According to PBEsol, cesium auride (Pm$\bar{3}$m, cubic) has a mean electron effective mass of 0.19 electron masses.
According to mBJ, LaLuTa$_{2}$O$_{8}$ (P2, monoclinic) (using the YLuTa$_{2}$O$_{8}$ cell parameters) has a mean electron effective mass of 2.76 electron masses.